DFT results

C$_4$H$_5$CuN$_2$S$_3$ [#14]
functional: r²SCAN+SOC
valence-band spin splitting: 0.00 meV
spin-splitting parameter α of the valence band: 0.00 eV Å
spin-splitting energy ΔE (CB): 0.00 meV
conduction-band spin-splitting coefficient α: 0.00 eV Å

AlPNCl$_5$ [#2]
functional: r²SCAN+rVV10
V$_{zz}$(N): 4.17 ×10²¹ V/m²
η$_Q$(N): 0.61
abs(C$_Q$) for N: 2.06 MHz
highest N NQR frequency: 1.86 MHz

Ir$_8$La$_4$P$_7$ [#11]
functional: DFT (r2SCAN)
N(E$_F$) including spin-orbit coupling: 0.34 per eV per atom
cohesive energy including spin-orbit coupling: 5.89 eV atom⁻¹

ZnIr$_2$Hf [#225]
functional: DFT (r2SCAN)
NN Hf–Ir separation: 2.71 Å
NN Ir–Zn separation: 2.71 Å